First-principles data

[r2SCAN] aluminum nitride (AlN) (P6₃mc), ordered alloy with boron at a site fraction x = 1/4 on the aluminum sublattice, WZ structure, P3m1 Al₃BN₄ cell, charge state q = 0, B substituted on whole (0001) planes, tension ∥ [0001], other σij = 0: transverse strain ε⊥ orthogonal to [2-1-10] and the load under an applied tensile strain of 15% = -1.4 %, transverse strain ε⊥ orthogonal to [2-1-10] and the load under an applied tensile strain of 17.5% = -1.3 %, transverse strain ε⊥ orthogonal to [2-1-10] and the load under an applied tensile strain of 20% = -1.2 %
[PBE0-D3(BJ)//ωB97X-D3(BJ)] gas-phase dissociative ionization e⁻ + Mo(NtBu)Cl2 → Mo(NtBu)Cl + Cl⁺ + 2 e⁻ (remark: not checked against measurements): 0 K thermochemical threshold energy = 17.17 eV
[PBEsol] Al adatom on Cu(100) (remark: the same calculation in r2SCAN+rVV10 missed its lab check on metal adatoms): energy of adsorption from the free atom (negative for stable adsorption) = -3.845 eV
[r2SCAN] amorphous In-Ga-Zn oxide (In:Ga:Zn = 2:3:1), Ga atom (bonded to 4 O; 2.88 Å from the defect) at an O vacancy holding one H (charge +1; as H on metal; the missing O was bonded to 1 In and 2 Ga; nearest metals Ga at 1.7 Å, In at 2.0 Å, Ga at 2.8 Å, Ga at 2.9 Å and Ga at 3.3 Å) (remark: such values missed their lab check; a learned potential made the glass): NQCC C_Q for Ga-71 = -16.3 MHz, electric field gradient asymmetry parameter = 0.78
[ωB97X-D3(BJ)] gaseous InF(NH2)2⁺, doublet, cation of: diamidofluoroindium: In–F separation = 1.894 Å, minimum center–ligand bond length r(In–N) = 1.950 Å, maximum In–N distance (central atom to ligand) = 2.255 Å, smallest F–In–N valence angle = 90 °, maximum F–In–N valence angle = 155 °, bond angle ∠(N–In–N) = 114 °
[ωB97X-D3(BJ)] gaseous SnH2Et2, name: diethyldihydridotin: energy of zero-point vibrations = 3.936 eV
[r2SCAN with HSE06 band edges] zinc-blende gallium arsenide (F-43m), As-site N (NAs), growth conditions chosen to minimise the dopant's formation energy, chemical potentials of -1.03 eV (N) and -0.64 eV (As) referenced to the elements (remark: not checked against measurements): formation energy at the VBM for charge state 0 = 1.80 eV, formation energy at the VBM for charge state -1 = 3.28 eV, defect formation enthalpy with the Fermi energy at midgap = 1.80 eV
[PBEsol] Ge(110) surface with all other sites capped by H, band of the Ge-H stretch of GeH bonded to four Ge (one mode per cell) at the reacting site after the step GeH3* → GeH* + H2(g) (at two bonded surface atoms (Ge-GeH3 and Ge-H)), cell area 1.4 nm² (remark: not checked against measurements; the product may have lower forms): absolute IR intensity A per cell (E-field perpendicular to the surface) = 4.6 km/mol
[r2SCAN] tetragonal (P42/nmc) phase of Hf₀.₅Zr₀.₅O₂ doped with Ga on 6.25% of cation sites, with 1.56% of the O sites vacant for charge compensation, coherent with the (001) plane of the polar phase at -2% biaxial strain, in its own most stable orientation, one SQS supercell (Hf₁₅Zr₁₅Ga₂O₆₃) (remark: not checked against measurements; the tetragonal cell is distorted, and is tetragonal only on average): mean optical dielectric constant = 4.80
[rev-vdW-DF2] TiCp(NH)Cl adsorbed on N/Ti-terminated TiN(100): net charge of the adsorbed species by Bader analysis = -0.43 e, change in work function due to adsorption of one adsorbate per 1.07 nm² = 0.21 eV, largest harmonic frequency of the adsorbed species = 3418 1/cm
[r2SCAN] non-crystalline InGaZnO₄, Ga atom (neighbours O at 1.78, 1.85 and 1.87 Å; H at 1.63 Å; nearest metal Zn at 2.87 Å; 1.63 Å from the defect) at an O vacancy holding one H (charge +1; as H on metal; the missing O was bonded to 2 In, 1 Ga and 1 Zn; nearest metals Ga at 1.7 Å, In at 2.4 Å, Zn at 2.6 Å, In at 2.8 Å and Zn at 3.2 Å) (remark: such values missed their lab check; a learned potential made the glass): NQCC C_Q for Ga-71 = 10.9 MHz, electric field gradient asymmetry parameter = 0.62
[r2SCAN on r2SCAN+rVV10 geometries] CoSi₂(111) without adsorbates, its outer trilayer consisting of one Co plane between two Si planes, C atom (bonded to 3 H and Al; one of 2 alike) of intact adsorbed AlMe2Cl, coverage = 0.91/nm2 (remark: at best metastable, as a reacted form is lower): ground-state Bader charge of C = -0.72 e, QTAIM charge of C in the presence of the core hole, including the hole's charge = -1.37 e, Bader electrons gained by the adsorbate upon core-hole creation (overestimates the charge transfer) = 0.40